Simulation summary

formula & case & theory & remark & C_Q(¹⁷O) [MHz] & quadrupolar asymmetry parameter η$_{Q}$ \\
\hline
a-InGaZnO$_{4}$ (cooling rate 270 K/ps) & O atom (bonded to 1 In, 1 Ga and 1 Zn; 3.43 Å from the defect) at interstitial H (charge -1; as a hydroxyl; nearest metals Zn at 2.1 Å, Ga at 2.3 Å, Ga at 2.5 Å, In at 2.9 Å and In at 3.2 Å) & DFT-r2SCAN & such values missed their lab check; a learned potential made the glass; metals trap two of the electrons, and in HSE06 such forms are almost never as stable as charge +1; includes a lasting rearrangement of the glass & 6.26 & 0.42 \\